{"compound": "TiHfPb₂O₆", "space_group": "P4/mmm", "method": "WC", "remark": "doubtful", "mean electron effective mass [m_e]": 0.75}
{"compound": "Re5FeCo4", "space_group": "P4/mmm", "method": "rev-vdW-DF2+SOC", "remark": "doubtful", "density of states within about 0.2 eV of the Fermi level [states/eV per atom]": 1.370, "largest spin moment on one atom [μB]": 1.637, "largest orbital moment on one atom, in size [μB]": 0.134}
{"compound": "O3-NaScO2", "space_group": "R-3m", "system": "+4.5% shear strain between [0001] and [1-100]", "method": "DFT-PBEsol", "median energy of the optical transitions [eV]": 8.077, "energy relative to the unstrained cell [meV/atom]": 3.962, "shear stress [GPa]": 2.478}
{"compound": "C₈H₈Cl₄", "space_group": "P2₁/c", "method": "HSE06+D3", "mean electron effective mass [m_e]": 3.17}